Compound  Space group  Case  Functional  Calculated band gap [eV]
Cs3VO2S2  Imm2  (100)-oriented surface, 9.8 Å slab  HISS  3.4